First-principles data

tetragonal SrYMg2 (space group P4/mmm, No. 123) by r2SCAN meta-GGA -> ΔE_f -0.1 eV/atom
monoclinic Ag3NiBr2F6 (space group C2/m, No. 12) by r²SCAN+U -> (ρλ)_max (worst transport axis) 280 ×10⁻¹⁶ Ω m²
orthorhombic Cr2MnGaN (space group Pmm2, No. 25) by r2SCAN meta-GGA -> density of states at the Fermi energy 0.57 per eV per atom
tetragonal Tl2TeBr2Cl4 (space group I4/m, No. 87) by r²SCAN+rVV10 -> energy separation ΔE to the next valence band 0.94 eV